Computed values

- β-LiSn (space group I41/amd), neutral Sn vacancy (site 1 of 2), 24-atom cell, Li-rich: DFT-PBEsol ΔE_f 0.34 eV
- Hf4VS8Se2 (space group Cm), two-dimensional (2D) nanosheet, number of layers: 2: r²SCAN+D3(BJ) (remark: doubtful: the reference from which the result counts may be unsound) ionization potential 6.25 eV
- HfPtSe3Te (space group Cm), two-dimensional (2D) nanosheet, number of layers: 2: rVV10 energy of cleavage 0.41 J/m2
- Ti3VC3 (titanium vanadium carbide) (space group Cmcm): r²SCAN+D3(BJ) (remark: doubtful: the average over energy may be far from the value at the Fermi level itself, and can even change the other way) D(E) averaged from about 0.4 eV below to about 0.4 eV above E_F 0.422 states/eV per atom